Crystal	Space group	Case	Functional	Remark	Result	lab value
HPbOBr	Pnma, orthorhombic	(100)-oriented surface, 7.3 Å film	DFT-r2SCAN	-	ionization energy 6.76 eV	-
HfSnO<sub>4</sub>	P2<sub>1</sub>/m, monoclinic	(001)-oriented surface, 13.6 Å film	DFT-PBE	-	ionization energy 6.55 eV	-
PtPdSi<sub>2</sub>	Pmn2<sub>1</sub>, orthorhombic	(010)-oriented surface, 5.5 Å film	vdW-DF	-	surface energy 1.37 J/m²	-
GeCrTe<sub>3</sub>	R-3, rhombohedral	2D sheet, 2 layers	LDA+U	-	largest spin moment on one atom 3.358 μB	-
W4GaS8	F-43m	(001) surface, 14.7 Å film	DFT-PBE	-	work function 4.63 eV	-
BiSbTe3	P21/m	sheet, 1 layer	HSE06@PBE	-	ionization energy 5.29 eV	-
MoFeCo<sub>2</sub>P<sub>2</sub>	P-62m, hexagonal	point defect Co<sub>Fe</sub><sup>0</sup>, 36-atom cell	DFT-PBE	-	mean outward shift of the defect site's first shell of neighbours -0.003 Å; largest shift of a host atom 0.017 Å	-
SnSiGe<sub>2</sub>	P-4m2, tetragonal	-	GFN1-xTB (tight binding)	-	shear modulus (Hill average) 26.91 GPa; Young's modulus (Hill average) 71.84 GPa; energy of mixing from SiGe and SnGe in the F-43m structure -32.00 meV/atom	-
Hf3TiS8	P-3m1	sheet, 3 layers	PBE+D3(BJ)	-	electron affinity 5.58 eV	-
full-Heusler VMn<sub>2</sub>Al	-	(110)-oriented surface, 6.2 Å film	r2SCAN+rVV10	doubtful	density of states within about 0.2 eV of the Fermi level 0.577 states/eV per atom; spin polarisation near the Fermi level -29.33 %; largest spin moment on one atom 3.318 μB	-
L11 NiCu	-	(10-10)-oriented surface, 5.7 Å film	DFT (LDA)	doubtful: it includes the strain energy of another functional's geometry	surface energy 2.54 J/m²	-
roquesite (copper indium disulfide)	-	-	DFT-PBEsol	-	lattice constant a 5.484 Å; lattice constant c 11.05 Å; density 4.845 g/cm³; mean distance to the nearest neighbour 2.334 Å; shortest distance between two atoms 2.283 Å	a = 5.51, c = 11.05 Å (roquesite), density 4.75 g/cm³ (chalcopyrite)
orthorhombic platinum monosilicide	-	(010)-oriented surface, 5.4 Å film	DFT-PBE	-	surface energy 1.39 J/m²	-
HfZr	P-6m2, hexagonal	(11-20)-oriented surface, 9.7 Å film	DFT-PBEsol	doubtful	density of states within about 0.2 eV of the Fermi level 0.919 states/eV per atom	-
NbW<sub>3</sub>Se<sub>2</sub>S<sub>2</sub>Te<sub>4</sub>	Pm, monoclinic	point defect I<sub>Te</sub> (site 2 of 4), 25% I	SCAN	doubtful: the average over energy may be far from the value at the Fermi level itself, and can even change the other way	density of states within about 0.4 eV of the Fermi level 0.407 states/eV per atom	-
bismuth antimonide	-	(11-20)-oriented slab, about 9 Å thick	DFT-PBE	-	lattice constant a 4.720 Å; lattice constant b 7.775 Å; mean distance to the nearest neighbour 3.003 Å; height between the outermost atoms 7.103 Å	-